PBEsol gives Sr₂Pb₂Sb₂O (I4mm, no. 107) a mean atomic volume of 28.2 A^3/atom.